First-principles data

amorphous InGaZnO4, Zn atom (neighbours O at 1.87, 1.92, 1.94 and 2.13 Å; nearest metal Zn at 3.05 Å), defect-free, quenched sample 8 by LAK ΔSCF on r²SCAN geometries (remark: not checked against measurements; a learned potential made the glass) -> Zn 2p core-level binding energy shift relative to the Zn average in the defect-free film -0.50 eV